Zr₂TiCo₃ (#74)
functional: r2SCAN with spin–orbit coupling
orbital moments (spins along c, Ti): -0.018 μB
orbital moments (spins along a, Ti): -0.016 μB

SrGe₃S₄ (#6)
functional: DFT-r2SCAN
rms displacement along one axis at 298 K (Sr): 0.102 Å
rms displacement along one axis at 298 K (Ge): 0.117 Å
rms displacement along one axis at 298 K (S): 0.111 Å

Fddd silver sulfate (011) covered by I4mm PZT 50/50 (100) [perovskite (110)]
functional: r2SCAN+rVV10
work of separation: 0.78 J/m²
interface dipole: -0.53 eV

SrC₂-II, holes
functional: HSE06 with spin–orbit coupling
Seebeck coefficient at 600 K (doping 1e+18 per cm³): 837 μV/K
Seebeck coefficient at 600 K (doping 1e+19 per cm³): 639 μV/K
Seebeck coefficient at 600 K (doping 1e+20 per cm³): 441 μV/K
Seebeck coefficient at 600 K (doping 1e+21 per cm³): 245 μV/K